Calculated properties

Calculations on AlAuSe2 (space group Pccm) with rVV10 yield a bulk modulus of 25 GPa.

Calculations on Mg2Zn3CdSe4Te2 (space group P1) with PBEsol yield a bulk modulus of 51 GPa.

Calculations on MoGeSi (space group I4mm) with HISS yield a bulk modulus of 220 GPa.

Calculations on NiRu3 (space group Pmm2) with PBEsol yield a bulk modulus of 317 GPa.